Computed values

At the DFT-r2SCAN level, TaTiMoRh (P4mm) shows a ρ_ph(300 K) in the ab plane of 16.21 micro-ohm cm, a c-axis resistivity due to electron-phonon scattering at 300 K of 32.99 micro-ohm cm, a λ_e-ph of 0.213 and a mean free path l_e of conduction electrons at 300 K of 13.19 nm.
According to DFT-r2SCAN, ordered Ti₃In₀.₅Ga₀.₅ (P6̄m2) (remark: doubtful) has a ρ_ph(300 K) in the ab plane of 99.14 micro-ohm cm, a c-axis resistivity due to electron-phonon scattering at 300 K of 38.58 micro-ohm cm, a λ_e-ph of 0.274 and a mean free path l_e of conduction electrons at 300 K of 4.647 nm.
According to DFT-r2SCAN, Ba2AuAl7 (P-4m2) (remark: doubtful) has a ρ_ph(300 K) in the ab plane of 46.74 micro-ohm cm.
According to DFT-r2SCAN, Pd2AuIn2 (P3m1) has a ρ_ph(300 K) in the ab plane of 9.286 micro-ohm cm, a c-axis resistivity due to electron-phonon scattering at 300 K of 21.46 micro-ohm cm, a λ_e-ph of 0.425 and a mean free path l_e of conduction electrons at 300 K of 10.24 nm.
According to DFT-PBEsol, Hf₃CuAl₃Si₂ (P6̄2m) (remark: doubtful) has a ρ_ph(300 K) in the ab plane of 65.18 micro-ohm cm, a c-axis resistivity due to electron-phonon scattering at 300 K of 64.63 micro-ohm cm, a λ_e-ph of 0.156 and a mean free path l_e of conduction electrons at 300 K of 9.559 nm.
According to DFT-r2SCAN, Lu₂N (P3̄m1) (constrained to the Y₂N lattice) has a ρ_ph(300 K) in the ab plane of 55.96 micro-ohm cm, a c-axis resistivity due to electron-phonon scattering at 300 K of 76.06 micro-ohm cm, a λ_e-ph of 0.586 and a mean free path l_e of conduction electrons at 300 K of 2.853 nm.
According to DFT-PBEsol, TiVAl₆ (P4/mmm) has a ρ_ph(300 K) in the ab plane of 17.90 micro-ohm cm, a c-axis resistivity due to electron-phonon scattering at 300 K of 24.57 micro-ohm cm, a λ_e-ph of 0.104 and a mean free path l_e of conduction electrons at 300 K of 14.68 nm.
At the DFT-r2SCAN level, ZrNi2Si2 (I4/mmm) (+1.5% uniaxial strain along [001], other dimensions held) shows a ρ_ph(300 K) in the ab plane of 16.88 micro-ohm cm, a c-axis resistivity due to electron-phonon scattering at 300 K of 9.065 micro-ohm cm, a λ_e-ph of 0.298 and a mean free path l_e of conduction electrons at 300 K of 8.274 nm.
At the DFT-r2SCAN level, SrTiPd₂Al (I4̄m2) shows a ρ_ph(300 K) in the ab plane of 91.40 micro-ohm cm, a c-axis resistivity due to electron-phonon scattering at 300 K of 219.3 micro-ohm cm, a λ_e-ph of 0.827 and a mean free path l_e of conduction electrons at 300 K of 1.530 nm.
At the DFT-r2SCAN level, In₃Te (R3̄m) shows a ρ_ph(300 K) in the ab plane of 25.60 micro-ohm cm, a c-axis resistivity due to electron-phonon scattering at 300 K of 22.91 micro-ohm cm, a λ_e-ph of 0.778 and a mean free path l_e of conduction electrons at 300 K of 6.317 nm.
According to DFT-r2SCAN, Co₂Si₂Ge (P3̄m1) (constrained to the Co₂Ga₂Ge lattice) has a ρ_ph(300 K) in the ab plane of 40.55 micro-ohm cm, a c-axis resistivity due to electron-phonon scattering at 300 K of 113.5 micro-ohm cm, a λ_e-ph of 0.437 and a mean free path l_e of conduction electrons at 300 K of 5.262 nm.
At the DFT-r2SCAN level, PtCdAg₂ (P4mm) shows a ρ_ph(300 K) in the ab plane of 4.079 micro-ohm cm, a c-axis resistivity due to electron-phonon scattering at 300 K of 3.640 micro-ohm cm, a λ_e-ph of 0.173 and a mean free path l_e of conduction electrons at 300 K of 29.23 nm.
According to DFT-r2SCAN, Zr₂GaP (R3̄m) (remark: doubtful) has a ρ_ph(300 K) in the ab plane of 35.62 micro-ohm cm, a c-axis resistivity due to electron-phonon scattering at 300 K of 43.51 micro-ohm cm, a λ_e-ph of 0.144 and a mean free path l_e of conduction electrons at 300 K of 20.29 nm.
According to DFT-PBEsol, cupric oxide (CuO) (P4₂/mmc) (uniaxially strained by -1.2% along [001]) has a ρ_ph(300 K) in the ab plane of 42.71 micro-ohm cm, a c-axis resistivity due to electron-phonon scattering at 300 K of 23.09 micro-ohm cm, a λ_e-ph of 0.438 and a mean free path l_e of conduction electrons at 300 K of 3.742 nm.
At the DFT-r2SCAN level, YNi₂Zn₃ (P6/mmm) shows a ρ_ph(300 K) in the ab plane of 18.00 micro-ohm cm, a c-axis resistivity due to electron-phonon scattering at 300 K of 8.122 micro-ohm cm, a λ_e-ph of 0.375 and a mean free path l_e of conduction electrons at 300 K of 7.779 nm.
At the DFT-r2SCAN level, LuTiSi (P4/nmm) (constrained to the LuTiGe lattice) shows a ρ_ph(300 K) in the ab plane of 37.19 micro-ohm cm, a c-axis resistivity due to electron-phonon scattering at 300 K of 76.99 micro-ohm cm, a λ_e-ph of 0.273 and a mean free path l_e of conduction electrons at 300 K of 4.879 nm.
At the DFT-r2SCAN level, Ca₃ZnAl₃Ge₂ (P6̄2m) shows a ρ_ph(300 K) in the ab plane of 59.81 micro-ohm cm, a c-axis resistivity due to electron-phonon scattering at 300 K of 52.83 micro-ohm cm, a λ_e-ph of 0.609 and a mean free path l_e of conduction electrons at 300 K of 5.468 nm.
At the DFT-r2SCAN level, SbCu (P6₃/mmc) shows a ρ_ph(300 K) in the ab plane of 13.63 micro-ohm cm, a c-axis resistivity due to electron-phonon scattering at 300 K of 12.97 micro-ohm cm, a λ_e-ph of 0.678 and a mean free path l_e of conduction electrons at 300 K of 6.967 nm.
At the DFT-r2SCAN level, ScTiSi (P4/nmm) shows a ρ_ph(300 K) in the ab plane of 35.14 micro-ohm cm, a c-axis resistivity due to electron-phonon scattering at 300 K of 85.34 micro-ohm cm, a λ_e-ph of 0.279 and a mean free path l_e of conduction electrons at 300 K of 4.822 nm.
At the DFT-PBEsol level, ordered Hf₀.₇₅Ti₀.₂₅N (P4/mmm) shows a ρ_ph(300 K) in the ab plane of 18.32 micro-ohm cm, a c-axis resistivity due to electron-phonon scattering at 300 K of 19.18 micro-ohm cm, a λ_e-ph of 0.901 and a mean free path l_e of conduction electrons at 300 K of 4.201 nm.
According to DFT-r2SCAN, ScIn₃ (I4/mmm) has a ρ_ph(300 K) in the ab plane of 15.93 micro-ohm cm, a c-axis resistivity due to electron-phonon scattering at 300 K of 13.74 micro-ohm cm, a λ_e-ph of 0.429 and a mean free path l_e of conduction electrons at 300 K of 7.675 nm.
According to DFT-r2SCAN, GeSi₂C₂Sn (P3m1) has a ρ_ph(300 K) in the ab plane of 37.67 micro-ohm cm, a c-axis resistivity due to electron-phonon scattering at 300 K of 86.46 micro-ohm cm, a λ_e-ph of 0.276 and a mean free path l_e of conduction electrons at 300 K of 10.21 nm.
According to DFT-r2SCAN, LaRuCoB₂ (I4̄m2) has a ρ_ph(300 K) in the ab plane of 27.08 micro-ohm cm, a c-axis resistivity due to electron-phonon scattering at 300 K of 31.16 micro-ohm cm, a λ_e-ph of 0.209 and a mean free path l_e of conduction electrons at 300 K of 11.22 nm.
At the DFT-r2SCAN level, MoVB4 (P6/mmm) shows a ρ_ph(300 K) in the ab plane of 28.70 micro-ohm cm, a c-axis resistivity due to electron-phonon scattering at 300 K of 23.89 micro-ohm cm, a λ_e-ph of 1.167 and a mean free path l_e of conduction electrons at 300 K of 2.825 nm.